SevenNet-l3i5 (machine-learned potential) gives BaSr2Cu (space group R-3m) a lowest Γ-point phonon frequency excluding acoustic modes (imaginary reported as negative) of 39.88 cm^-1.
PET-OMat-S (machine-learned potential) gives NbCuAl (space group #107) a lowest Γ-point phonon frequency excluding acoustic modes (imaginary reported as negative) of 159.9 cm^-1.
PBEsol gives Y₂Se₃ (diyttrium triselenide) (space group #15) a lowest Γ-point phonon frequency excluding acoustic modes (imaginary reported as negative) of 54.44 cm^-1.
PET-OMat-S (machine-learned potential) gives Ti₃Ir₂NiIn₂Al (space group #38) a lowest Γ-point phonon frequency excluding acoustic modes (imaginary reported as negative) of 86.40 cm^-1.
EAM (force field) gives TaW4Mo4 (space group I4/mmm) a lowest Γ-point phonon frequency excluding acoustic modes (imaginary reported as negative) of 103.8 cm^-1.
PBEsol gives FePtCu2 (space group I-4m2) a lowest Γ-point phonon frequency excluding acoustic modes (imaginary reported as negative) of 147.4 cm^-1.
PET-OMat-S (machine-learned potential) predicts that KNaZnSe₂ (space group #15) has a lowest Γ-point phonon frequency excluding acoustic modes (imaginary reported as negative) of 45.29 cm^-1.
MACE-MPA-0 (machine-learned potential) predicts that Ta₂Pd (space group #69) has a lowest Γ-point phonon frequency excluding acoustic modes (imaginary reported as negative) of 70.97 cm^-1.
PBEsol gives Ti₃MoC₄ (space group #139) a lowest Γ-point phonon frequency excluding acoustic modes (imaginary reported as negative) of 232.3 cm^-1.
PET-OMat-S (machine-learned potential) gives Pb₂Sn₄S₃Se₃ (space group #10) a lowest Γ-point phonon frequency excluding acoustic modes (imaginary reported as negative) of -38.80 cm^-1.
SevenNet-0 (machine-learned potential) gives Ni₅Ga₂Sb (space group #139) a lowest Γ-point phonon frequency excluding acoustic modes (imaginary reported as negative) of 82.52 cm^-1.
PET-OMat-S (machine-learned potential) predicts that CoNi5Zn6 (space group Cmmm) has a lowest Γ-point phonon frequency excluding acoustic modes (imaginary reported as negative) of 70.55 cm^-1.
SevenNet-l3i5 (machine-learned potential) gives Au₃Ag₈ (space group #12) a lowest Γ-point phonon frequency excluding acoustic modes (imaginary reported as negative) of 41.91 cm^-1.
LDA predicts that LaYBi₂ (space group #166) has a lowest Γ-point phonon frequency excluding acoustic modes (imaginary reported as negative) of 88.60 cm^-1.
PET-MAD-S 1.6 (machine-learned potential) predicts that La₂IrPd (space group #38) has a lowest Γ-point phonon frequency excluding acoustic modes (imaginary reported as negative) of 53.55 cm^-1.
PBEsol predicts that Pd₄Au₄Ag (space group #139) has a lowest Γ-point phonon frequency excluding acoustic modes (imaginary reported as negative) of 82.47 cm^-1.